First-principles data

compound & symmetry & system & method & remark & binding energy (positive if they attract) (S_O(+2) + Ta_Hf(+1) → S_O–Ta_Hf(+3)) [eV] & binding energy (positive if they attract) (S_O(0) + Ta_Hf(+1) → S_O–Ta_Hf(+1)) [eV] & binding energy (positive if they attract) (S_O(0) + Ta_Hf(0) → S_O–Ta_Hf(0)) [eV] & binding energy (positive if they attract) (S_O(0) + Ta_Hf(-1) → S_O–Ta_Hf(-1)) [eV] \\
\hline
monoclinic hafnium oxide & P2$_1$/c & complex of a Ta atom occupying a Hf lattice site and a S atom occupying an O lattice site & HSE & a level of S_O–Ta_Hf may be missing & -0.43 & 0.13 & 0.38 & 0.67 \\